| formula | space group | method | E$_{mix}$ (ref. Ag$_2$SiTe$_3$ and Ag$_2$GeTe$_3$, both Cmc21) [meV/atom] |
|---|---|---|---|
| Ag$_4$GeSiTe$_6$ | Cm | HSE06 | -0.129 |